Calculated properties

Within r²SCAN, NbMnAu2 (P4/mmm) is found to have a Nb 4d PDOS at EF (states/eV/Nb atom) of 1.07, a Mn 3d PDOS at EF (states/eV/Mn atom) of 0.32 and an Au 5d PDOS at EF (states/eV/Au atom) of 0.12.
Sc5Ge2Te2 (Cmce) was studied in r²SCAN, where its Sc 3d PDOS at EF (states/eV/Sc atom) equals 1.04, its Ge 4s PDOS at EF (states/eV/Ge atom) equals 0.006, its Ge 4p PDOS at EF (states/eV/Ge atom) equals 0.084, its Te 5s PDOS at EF (states/eV/Te atom) equals 0.008 and its Te 5p PDOS at EF (states/eV/Te atom) equals 0.044.
Within r²SCAN, CrRh (Pmma) is found to have a Cr 3d PDOS at EF (states/eV/Cr atom) of 0.82 and a Rh 4d PDOS at EF (states/eV/Rh atom) of 0.67.
Within r²SCAN, LaNiPdGe2 (P4/nmm) is found to have a La 5d PDOS at EF (states/eV/La atom) of 0.68, a La 4f PDOS at EF (states/eV/La atom) of 0.086, a Ni 3d PDOS at EF (states/eV/Ni atom) of 0.51, a Pd 4d PDOS at EF (states/eV/Pd atom) of 0.43, a Ge 4s PDOS at EF (states/eV/Ge atom) of 0.043 and a Ge 4p PDOS at EF (states/eV/Ge atom) of 0.44.
NaAu3Ge (Pa-3) was studied in r²SCAN, where its Au 5d PDOS at EF (states/eV/Au atom) equals 0.030, its Ge 4s PDOS at EF (states/eV/Ge atom) equals 0.036 and its Ge 4p PDOS at EF (states/eV/Ge atom) equals 0.21.
Within r²SCAN, Ti9W4Co (P63/mmc) is found to have a Ti 3d PDOS at EF (states/eV/Ti atom) of 0.97, a W 5d PDOS at EF (states/eV/W atom) of 0.69 and a Co 3d PDOS at EF (states/eV/Co atom) of 0.51.
Within r²SCAN, Sc3Ru2Ag (P4/mmm) is found to have a Sc 3d PDOS at EF (states/eV/Sc atom) of 0.46, a Ru 4d PDOS at EF (states/eV/Ru atom) of 0.25 and an Ag 4d PDOS at EF (states/eV/Ag atom) of 0.060.
hcp Re (P63/mmc) was studied in r²SCAN, where its Re 5d PDOS at EF (states/eV/Re atom) equals 0.62.
MgAg2Ga4 (Imm2) was studied in r²SCAN, where its Ag 4d PDOS at EF (states/eV/Ag atom) equals 0.063, its Ga 4s PDOS at EF (states/eV/Ga atom) equals 0.091 and its Ga 4p PDOS at EF (states/eV/Ga atom) equals 0.42.
CaPd5In2 (Immm) was studied in r²SCAN, where its Ca 3d PDOS at EF (states/eV/Ca atom) equals 0.19, its Pd 4d PDOS at EF (states/eV/Pd atom) equals 0.17, its In 5s PDOS at EF (states/eV/In atom) equals 0.062 and its In 5p PDOS at EF (states/eV/In atom) equals 0.45.
Within r²SCAN, TiPd4Al5 (P4/mmm) is found to have a Ti 3d PDOS at EF (states/eV/Ti atom) of 1.05, a Pd 4d PDOS at EF (states/eV/Pd atom) of 0.18 and an Al 3p PDOS at EF (states/eV/Al atom) of 0.24.
Within r²SCAN, Rh4GaSb (Cmcm) is found to have a Rh 4d PDOS at EF (states/eV/Rh atom) of 0.94, a Ga 4s PDOS at EF (states/eV/Ga atom) of 0.042, a Ga 4p PDOS at EF (states/eV/Ga atom) of 0.077, a Sb 5s PDOS at EF (states/eV/Sb atom) of 0.021 and a Sb 5p PDOS at EF (states/eV/Sb atom) of 0.13.
Sr3RhAg (P21/c) was studied in r²SCAN, where its Sr 4d PDOS at EF (states/eV/Sr atom) equals 0.44, its Rh 4d PDOS at EF (states/eV/Rh atom) equals 0.45 and its Ag 4d PDOS at EF (states/eV/Ag atom) equals 0.017.
Ta5Ga2As (Fmmm) was studied in r²SCAN, where its Ta 5d PDOS at EF (states/eV/Ta atom) equals 0.77, its Ga 4s PDOS at EF (states/eV/Ga atom) equals 0.013, its Ga 4p PDOS at EF (states/eV/Ga atom) equals 0.14, its As 4s PDOS at EF (states/eV/As atom) equals 0.023 and its As 4p PDOS at EF (states/eV/As atom) equals 0.078.
V2RhIr3 (Cmmm) was studied in r²SCAN, where its V 3d PDOS at EF (states/eV/V atom) equals 0.88, its Rh 4d PDOS at EF (states/eV/Rh atom) equals 0.50 and its Ir 5d PDOS at EF (states/eV/Ir atom) equals 0.43.
Pd3PtBi2 (Immm) was studied in r²SCAN, where its Pd 4d PDOS at EF (states/eV/Pd atom) equals 0.44, its Pt 5d PDOS at EF (states/eV/Pt atom) equals 0.66, its Bi 6s PDOS at EF (states/eV/Bi atom) equals 0.062 and its Bi 6p PDOS at EF (states/eV/Bi atom) equals 0.52.
Sr2ScRhO6 (Fm-3m) was studied in r²SCAN, where its Sr 4d PDOS at EF (states/eV/Sr atom) equals 0.048, its Sc 3d PDOS at EF (states/eV/Sc atom) equals 0.057, its Rh 4d PDOS at EF (states/eV/Rh atom) equals 1.48 and its O 2p PDOS at EF (states/eV/O atom) equals 0.21.
Ti2Ga3Al3 (Pmmm) was studied in r²SCAN, where its Ti 3d PDOS at EF (states/eV/Ti atom) equals 1.27, its Ga 4s PDOS at EF (states/eV/Ga atom) equals 0.072, its Ga 4p PDOS at EF (states/eV/Ga atom) equals 0.22 and its Al 3p PDOS at EF (states/eV/Al atom) equals 0.16.
Within r²SCAN, ScCo3Ru3P4 (P-6m2) is found to have a Sc 3d PDOS at EF (states/eV/Sc atom) of 0.37, a Co 3d PDOS at EF (states/eV/Co atom) of 0.65, a Ru 4d PDOS at EF (states/eV/Ru atom) of 0.67 and a P 3p PDOS at EF (states/eV/P atom) of 0.14.
Within r²SCAN, IrZn8Ga2 (C2/m) is found to have an Ir 5d PDOS at EF (states/eV/Ir atom) of 0.41, a Zn 3d PDOS at EF (states/eV/Zn atom) of 0.008, a Ga 4s PDOS at EF (states/eV/Ga atom) of 0.038 and a Ga 4p PDOS at EF (states/eV/Ga atom) of 0.39.
Within r²SCAN, La3Zn2Ge4 (C2/m) is found to have a La 5d PDOS at EF (states/eV/La atom) of 0.60, a La 4f PDOS at EF (states/eV/La atom) of 0.062, a Zn 3d PDOS at EF (states/eV/Zn atom) of 0.010, a Ge 4s PDOS at EF (states/eV/Ge atom) of 0.018 and a Ge 4p PDOS at EF (states/eV/Ge atom) of 0.17.
Within r²SCAN, BaNi2Rh (Pmmn) is found to have a Ba 5d PDOS at EF (states/eV/Ba atom) of 0.12, a Ni 3d PDOS at EF (states/eV/Ni atom) of 0.70 and a Rh 4d PDOS at EF (states/eV/Rh atom) of 0.86.
rutile PtO2 was studied in r²SCAN, where its Pt 5d PDOS at EF (states/eV/Pt atom) equals 0.46 and its O 2p PDOS at EF (states/eV/O atom) equals 0.13.
Within r²SCAN, Sr2PtSi2 (C2/m) is found to have a Sr 4d PDOS at EF (states/eV/Sr atom) of 0.42, a Pt 5d PDOS at EF (states/eV/Pt atom) of 0.27 and a Si 3p PDOS at EF (states/eV/Si atom) of 0.49.